| Compound | Space group | Case | Method | Remark | Formation energy E_f [eV] |
|---|---|---|---|---|---|
| Hf5CN4 | R-3m | V_{N}[0] defect (site 1 of 2), 30 atoms per supercell, pure elements as reference | PET-OMat-S (machine-learned potential) | - | 3.39 |
| ordered Hf0.75Zr0.25O2 | Amm2 | V_{O}[0] defect (site 5 of 6), 24 atoms per supercell, pure elements as reference | DFT (PBEsol) | - | 6.18 |
| Hf4Zr4C3N5 | P1 | V_{Zr}[0] defect (site 2 of 4), 32 atoms per supercell, pure elements as reference | r2SCAN+D3(BJ) | doubtful: it includes the strain energy of another functional's geometry | 4.50 |
| alpha-LiAlO2 | R-3m | neutral Al vacancy, 28-atom cell, from the pure elements | r2SCAN+D4 | doubtful: it includes the strain energy of another functional's geometry | 12.59 |
| HfZrTi2O8 | Pm | V_{O}[0] defect (site 1 of 8), 24 atoms per supercell, pure elements as reference | DFT (PBE) | doubtful: it includes the strain energy of another functional's geometry | 4.70 |
| AuAg3 | Cmmm | Ag_{Au}[0] defect, supercell of 32 atoms, under gold-rich conditions | DFT (LDA) | doubtful | 0.17 |
| LiCuIn2Se4 | I-4 | Cu_{In}[0] defect (site 2 of 2), 32 atoms per supercell, pure elements as reference | PET-OMat-S (machine-learned potential) | - | 1.75 |
| thallium bismuth disulfide | R-3m | V_{S}[0] defect, 28 atoms per supercell, pure elements as reference | DFT (PBE) | doubtful | 1.57 |